r2SCAN meta-GGA gives YZrF₇ [P2₁, #4] an energy of formation of -4.22 eV/atom.
r2SCAN meta-GGA predicts that Mg₃Ni₄Ga₂ [C2/m, #12] has an energy of formation of -0.23 eV/atom.